Relaxed structures from a DFT study of these cases:
- the reaction Ga* + Cl* + HNMe2(g) → Ga(NMe2)* + HCl(g) at a top Ga atom (originally bonded to 3 N and 2 Cl) on GaN(0001), with three Cl for every four top Ga atoms
- a top Ga atom (originally bonded to 3 N and 2 Cl) carrying 1 NMe2 (the surface has 1 Cl fewer) on GaN(0001), with three Cl for every four top Ga atoms

They can include metastable forms and reference structures, such as a clean host or a free molecule. Learned potentials proposed many of the starting structures, and made any amorphous part.

A slab (C2Cl8Ga48H15N49), relaxed in r2SCAN+rVV10 with the first 57 atoms held:
122
Lattice="11.0056 0 0 -5.5028 9.5311 0 0 0 32.5" pbc="T T F"
H 1.829 0.009 6
H -0.906 1.589 6
H 1.829 3.167 6
H 7.332 3.187 6
H 4.597 4.766 6
H 7.332 6.345 6
H 1.829 6.364 6
H -0.906 7.943 6
H 1.829 9.522 6
N 7.339 0.003 7.02
N 4.586 1.589 6.954
N 10.085 1.589 7.02
N 1.836 3.18 7.02
N 7.339 3.174 7.02
N -0.917 4.766 6.954
N 4.582 4.766 7.02
N -3.667 6.357 7.02
N 1.836 6.351 7.02
N -0.921 7.943 7.02
N 4.586 7.943 6.954
N -3.667 9.528 7.02
Ga 3.708 0.068 7.603
Ga 0.917 1.589 7.639
Ga 6.341 1.589 7.603
Ga 3.708 3.109 7.603
Ga -1.795 3.245 7.603
Ga 0.838 4.766 7.603
Ga 6.42 4.766 7.639
Ga -1.795 6.286 7.603
Ga 3.708 6.422 7.603
Ga 0.917 7.943 7.639
Ga 6.341 7.943 7.603
Ga 3.708 9.463 7.603
N 3.668 0 9.56
N 9.171 0 9.56
N 0.917 1.589 9.56
N 6.42 1.589 9.56
N -1.834 3.177 9.56
N 3.668 3.177 9.56
N 0.917 4.766 9.56
N 6.42 4.766 9.56
N -1.834 6.354 9.56
N 3.668 6.354 9.56
N -4.586 7.943 9.56
N 0.917 7.943 9.56
Ga 1.834 0 10.198
Ga 7.337 0 10.198
Ga -0.917 1.589 10.198
Ga 4.586 1.589 10.198
Ga 1.834 3.177 10.198
Ga 7.337 3.177 10.198
Ga -0.917 4.766 10.198
Ga 4.586 4.766 10.198
Ga -3.669 6.354 10.198
Ga 1.834 6.354 10.198
Ga -0.917 7.943 10.198
Ga 4.586 7.943 10.198
N 7.365 0.021 12.146
N -0.904 1.589 12.141
N 4.587 1.553 12.144
N 1.855 3.18 12.127
N 7.301 3.189 12.145
N -0.924 4.751 12.124
N 4.579 4.768 12.146
N 1.819 6.366 12.12
N 7.334 6.35 12.148
N 4.585 7.947 12.15
N 1.839 0.001 12.154
N -0.918 7.938 12.151
Ga 0.915 4.764 12.741
Ga 9.198 0.009 12.827
Ga 0.935 1.605 12.778
Ga 6.408 1.586 12.823
Ga 3.696 3.146 12.778
Ga 9.143 3.168 12.75
Ga 6.401 4.783 12.821
Ga -1.832 6.333 12.778
Ga 3.645 6.364 12.766
Ga -4.586 7.942 12.807
Ga 0.931 7.971 12.76
Ga -1.837 9.516 12.842
N 0.971 1.646 14.717
N 3.725 3.117 14.71
N 9.109 3.161 14.668
N 0.909 4.76 14.665
N -1.821 6.283 14.726
N 3.593 6.378 14.703
N 6.418 7.937 14.743
N 0.956 7.998 14.683
N 9.247 0.035 14.814
N 6.399 1.583 14.764
N 6.355 4.809 14.802
N -1.841 9.455 14.825
Ga 1.896 3.229 15.334
Ga -0.901 4.684 15.336
Ga 4.481 4.786 15.312
Ga 1.759 6.357 15.347
Ga -0.863 7.849 15.325
Ga 1.8 0.008 15.419
Ga 7.373 0.038 15.407
Ga -0.851 1.671 15.37
Ga 7.293 3.182 15.384
Ga -3.659 6.371 15.432
Ga 4.596 7.918 15.434
Ga 4.582 1.533 15.567
Cl 2.762 4.463 17.148
Cl -0.422 3.25 17.184
Cl 0.219 6.652 17.174
H -1.735 8.81 17.272
Cl 0.944 0.295 17.426
N 4.216 1.357 17.382
Cl 7.308 3.361 17.526
Cl -3.153 6.623 17.526
Cl 4.553 7.128 17.471
Cl 2.077 9.519 17.558
C 4.118 0.039 17.976
H 4.763 3.267 18.142
H -0.436 9.228 18.404
C 4.523 2.267 18.477
H 3.361 0.037 18.769
H 5.384 1.905 19.054
H 3.66 2.325 19.153

A slab (C2Cl8Ga48H15N49), relaxed in r2SCAN+rVV10 with the first 57 atoms held:
122
Lattice="11.0056 0 0 -5.5028 9.5311 0 0 0 32.5" pbc="T T F"
H 1.829 0.009 6
H -0.906 1.589 6
H 1.829 3.167 6
H 7.332 3.187 6
H 4.597 4.766 6
H 7.332 6.345 6
H 1.829 6.364 6
H -0.906 7.943 6
H 1.829 9.522 6
N 7.339 0.003 7.02
N 4.586 1.589 6.954
N 10.085 1.589 7.02
N 1.836 3.18 7.02
N 7.339 3.174 7.02
N -0.917 4.766 6.954
N 4.582 4.766 7.02
N -3.667 6.357 7.02
N 1.836 6.351 7.02
N -0.921 7.943 7.02
N 4.586 7.943 6.954
N -3.667 9.528 7.02
Ga 3.708 0.068 7.603
Ga 0.917 1.589 7.639
Ga 6.341 1.589 7.603
Ga 3.708 3.109 7.603
Ga -1.795 3.245 7.603
Ga 0.838 4.766 7.603
Ga 6.42 4.766 7.639
Ga -1.795 6.286 7.603
Ga 3.708 6.422 7.603
Ga 0.917 7.943 7.639
Ga 6.341 7.943 7.603
Ga 3.708 9.463 7.603
N 3.668 0 9.56
N 9.171 0 9.56
N 0.917 1.589 9.56
N 6.42 1.589 9.56
N -1.834 3.177 9.56
N 3.668 3.177 9.56
N 0.917 4.766 9.56
N 6.42 4.766 9.56
N -1.834 6.354 9.56
N 3.668 6.354 9.56
N -4.586 7.943 9.56
N 0.917 7.943 9.56
Ga 1.834 0 10.198
Ga 7.337 0 10.198
Ga -0.917 1.589 10.198
Ga 4.586 1.589 10.198
Ga 1.834 3.177 10.198
Ga 7.337 3.177 10.198
Ga -0.917 4.766 10.198
Ga 4.586 4.766 10.198
Ga -3.669 6.354 10.198
Ga 1.834 6.354 10.198
Ga -0.917 7.943 10.198
Ga 4.586 7.943 10.198
N 7.348 0.001 12.147
N -0.911 1.622 12.116
N 4.583 1.563 12.148
N 1.874 3.177 12.137
N 7.302 3.167 12.141
N -0.905 4.777 12.149
N 4.588 4.774 12.146
N 1.818 6.352 12.142
N 4.574 7.941 12.14
N -0.923 7.952 12.144
N -3.7 9.52 12.133
N -3.639 6.343 12.151
Ga 9.202 0.032 12.749
Ga 0.923 1.608 12.748
Ga 6.401 1.569 12.816
Ga 3.715 3.162 12.818
Ga 9.144 3.202 12.753
Ga 0.934 4.742 12.794
Ga 6.419 4.774 12.804
Ga -1.801 6.364 12.844
Ga 3.649 6.356 12.794
Ga 0.906 7.945 12.774
Ga 6.406 7.909 12.776
Ga -1.872 9.522 12.796
N 9.258 0.1 14.696
N 0.923 1.637 14.67
N 9.109 3.229 14.666
N 0.974 4.705 14.749
N 6.424 4.782 14.744
N 3.621 6.369 14.737
N 6.371 7.865 14.719
N 0.922 7.968 14.714
N -1.973 9.497 14.725
N 6.404 1.515 14.796
N 3.786 3.128 14.767
N -1.745 6.384 14.821
Ga -0.873 1.723 15.34
Ga -3.812 9.516 15.293
Ga 1.936 9.487 15.252
Ga 1.938 3.131 15.372
Ga 7.296 3.168 15.366
Ga -0.862 4.736 15.422
Ga 4.596 4.788 15.408
Ga -3.622 6.34 15.401
Ga 1.783 6.36 15.384
Ga 4.547 7.973 15.399
Ga 4.554 1.432 15.542
Ga -0.865 8.056 15.517
N 4.811 0 17.046
Cl -0.666 3.127 17.24
Cl 3.04 8.243 17.18
Cl -5.054 9.465 17.224
Cl 0.411 6.272 17.284
H 6.836 0.567 17.403
Cl 2.528 2.589 17.432
Cl 7.062 3.084 17.521
Cl 4.46 5.269 17.522
Cl -3.283 6.409 17.547
H -2.727 9.07 17.512
C 5.972 0.163 17.921
C -1.784 9.269 18.002
H 0.734 8.747 18.393
H -1.534 8.382 18.589
H 3.586 0.585 18.676
H 5.741 0.898 18.696

A slab (C2Cl8Ga48H15N49), relaxed in r2SCAN+rVV10 with the first 57 atoms held:
122
Lattice="11.0056 0 0 -5.5028 9.5311 0 0 0 32.5" pbc="T T F"
H 1.829 0.009 6
H -0.906 1.589 6
H 1.829 3.167 6
H 7.332 3.187 6
H 4.597 4.766 6
H 7.332 6.345 6
H 1.829 6.364 6
H -0.906 7.943 6
H 1.829 9.522 6
N 7.339 0.003 7.02
N 4.586 1.589 6.954
N 10.085 1.589 7.02
N 1.836 3.18 7.02
N 7.339 3.174 7.02
N -0.917 4.766 6.954
N 4.582 4.766 7.02
N -3.667 6.357 7.02
N 1.836 6.351 7.02
N -0.921 7.943 7.02
N 4.586 7.943 6.954
N -3.667 9.528 7.02
Ga 3.708 0.068 7.603
Ga 0.917 1.589 7.639
Ga 6.341 1.589 7.603
Ga 3.708 3.109 7.603
Ga -1.795 3.245 7.603
Ga 0.838 4.766 7.603
Ga 6.42 4.766 7.639
Ga -1.795 6.286 7.603
Ga 3.708 6.422 7.603
Ga 0.917 7.943 7.639
Ga 6.341 7.943 7.603
Ga 3.708 9.463 7.603
N 3.668 0 9.56
N 9.171 0 9.56
N 0.917 1.589 9.56
N 6.42 1.589 9.56
N -1.834 3.177 9.56
N 3.668 3.177 9.56
N 0.917 4.766 9.56
N 6.42 4.766 9.56
N -1.834 6.354 9.56
N 3.668 6.354 9.56
N -4.586 7.943 9.56
N 0.917 7.943 9.56
Ga 1.834 0 10.198
Ga 7.337 0 10.198
Ga -0.917 1.589 10.198
Ga 4.586 1.589 10.198
Ga 1.834 3.177 10.198
Ga 7.337 3.177 10.198
Ga -0.917 4.766 10.198
Ga 4.586 4.766 10.198
Ga -3.669 6.354 10.198
Ga 1.834 6.354 10.198
Ga -0.917 7.943 10.198
Ga 4.586 7.943 10.198
N 7.348 0.001 12.148
N -0.911 1.622 12.117
N 4.582 1.563 12.147
N 1.874 3.177 12.136
N 7.302 3.168 12.141
N -0.905 4.777 12.149
N 4.589 4.774 12.146
N 1.818 6.352 12.141
N 4.574 7.941 12.14
N -0.922 7.952 12.145
N -3.7 9.519 12.133
N -3.639 6.343 12.152
Ga 0.924 1.608 12.747
Ga 9.202 0.032 12.75
Ga 6.4 1.57 12.814
Ga 3.715 3.162 12.816
Ga 9.144 3.201 12.753
Ga 0.934 4.742 12.794
Ga 6.42 4.774 12.805
Ga -1.801 6.364 12.844
Ga 3.649 6.354 12.794
Ga 0.906 7.945 12.776
Ga 6.405 7.909 12.778
Ga -1.872 9.522 12.797
N 9.257 0.099 14.698
N 0.923 1.636 14.668
N 9.109 3.228 14.666
N 0.974 4.705 14.748
N 6.426 4.782 14.745
N 3.62 6.366 14.735
N 6.369 7.866 14.723
N 0.923 7.968 14.718
N -1.973 9.497 14.727
N 6.401 1.517 14.794
N 3.786 3.128 14.764
N -1.744 6.383 14.822
Ga 1.934 9.491 15.248
Ga -0.871 1.722 15.339
Ga -3.812 9.517 15.298
Ga 1.939 3.131 15.37
Ga 7.296 3.168 15.366
Ga -0.861 4.734 15.422
Ga 4.596 4.786 15.406
Ga -3.621 6.341 15.403
Ga 1.784 6.359 15.387
Ga 4.544 7.968 15.399
Ga 4.551 1.433 15.543
Ga -0.866 8.055 15.518
N -0.684 9.522 17.044
Cl -0.657 3.131 17.237
Cl 3.074 8.227 17.188
Cl -5.033 9.477 17.232
Cl 0.428 6.267 17.288
H 6.854 0.546 17.364
Cl 2.544 2.576 17.424
Cl 7.074 3.073 17.522
Cl 4.471 5.254 17.522
Cl -3.276 6.411 17.548
H -2.717 9.084 17.546
C 5.995 0.143 17.898
C -1.764 9.269 18.019
H 0.764 8.725 18.36
H -1.512 8.379 18.6
H 3.629 0.585 18.697
H 5.787 0.88 18.678

A slab (C2Cl8Ga48H15N49), relaxed in r2SCAN+rVV10 with the first 57 atoms held:
122
Lattice="11.0056 0 0 -5.5028 9.5311 0 0 0 32.5" pbc="T T F"
H 1.829 0.009 6
H -0.906 1.589 6
H 1.829 3.167 6
H 7.332 3.187 6
H 4.597 4.766 6
H 7.332 6.345 6
H 1.829 6.364 6
H -0.906 7.943 6
H 1.829 9.522 6
N 7.339 0.003 7.02
N 4.586 1.589 6.954
N 10.085 1.589 7.02
N 1.836 3.18 7.02
N 7.339 3.174 7.02
N -0.917 4.766 6.954
N 4.582 4.766 7.02
N -3.667 6.357 7.02
N 1.836 6.351 7.02
N -0.921 7.943 7.02
N 4.586 7.943 6.954
N -3.667 9.528 7.02
Ga 3.708 0.068 7.603
Ga 0.917 1.589 7.639
Ga 6.341 1.589 7.603
Ga 3.708 3.109 7.603
Ga -1.795 3.245 7.603
Ga 0.838 4.766 7.603
Ga 6.42 4.766 7.639
Ga -1.795 6.286 7.603
Ga 3.708 6.422 7.603
Ga 0.917 7.943 7.639
Ga 6.341 7.943 7.603
Ga 3.708 9.463 7.603
N 3.668 0 9.56
N 9.171 0 9.56
N 0.917 1.589 9.56
N 6.42 1.589 9.56
N -1.834 3.177 9.56
N 3.668 3.177 9.56
N 0.917 4.766 9.56
N 6.42 4.766 9.56
N -1.834 6.354 9.56
N 3.668 6.354 9.56
N -4.586 7.943 9.56
N 0.917 7.943 9.56
Ga 1.834 0 10.198
Ga 7.337 0 10.198
Ga -0.917 1.589 10.198
Ga 4.586 1.589 10.198
Ga 1.834 3.177 10.198
Ga 7.337 3.177 10.198
Ga -0.917 4.766 10.198
Ga 4.586 4.766 10.198
Ga -3.669 6.354 10.198
Ga 1.834 6.354 10.198
Ga -0.917 7.943 10.198
Ga 4.586 7.943 10.198
N 7.356 0 12.146
N -0.889 1.6 12.129
N 7.322 3.146 12.135
N 1.841 3.192 12.146
N -0.935 4.775 12.126
N 1.823 6.347 12.135
N 7.325 6.334 12.135
N -0.9 7.967 12.147
N 4.584 7.954 12.138
N -3.661 9.511 12.149
N 4.559 1.594 12.16
N 4.59 4.763 12.15
Ga 9.165 3.176 12.744
Ga 3.667 0.004 12.839
Ga 9.199 0.024 12.79
Ga 0.951 1.59 12.774
Ga 6.389 1.557 12.805
Ga 3.664 3.188 12.842
Ga 6.427 4.733 12.785
Ga 0.888 4.765 12.786
Ga -1.84 6.378 12.753
Ga 3.662 6.365 12.759
Ga 0.941 7.945 12.798
Ga 6.412 7.92 12.794
N 9.263 0.074 14.744
N 6.356 1.507 14.743
N 0.997 1.595 14.699
N 9.155 3.175 14.67
N 6.438 4.67 14.742
N 0.819 4.778 14.733
N -1.857 6.407 14.673
N 3.646 6.384 14.683
N 0.979 7.946 14.743
N 6.401 7.875 14.738
N 3.652 3.229 14.821
N -1.85 9.514 14.823
Ga -0.829 1.677 15.33
Ga 7.349 3.058 15.346
Ga -1.03 4.786 15.34
Ga 4.593 4.843 15.335
Ga 7.429 0.001 15.423
Ga 1.835 6.322 15.381
Ga 7.327 6.274 15.398
Ga -0.872 7.93 15.36
Ga 4.563 7.934 15.435
Ga -3.707 9.49 15.371
Ga 1.793 3.235 15.457
Ga 4.528 1.579 15.555
Cl 0.011 2.778 17.214
H 5.189 3.704 17.245
Cl -2.454 5.124 17.211
Cl 5.452 6.18 17.181
Cl 2.973 8.321 17.243
Cl 7.736 1.937 17.298
Cl 2.283 5.091 17.28
N 4.176 1.85 17.372
Cl -0.385 7.587 17.467
Cl -4.385 9.254 17.453
C 4.756 3.024 17.985
H -1.961 9.487 18.064
C 3.976 0.874 18.43
H 4.02 3.595 18.56
H 5.588 2.771 18.654
H 4.92 0.629 18.936
H 3.29 1.291 19.177
